formula, space group, method, incompressibility [GPa]
Pb2TeBr2, R-3m, DFT-LDA, 25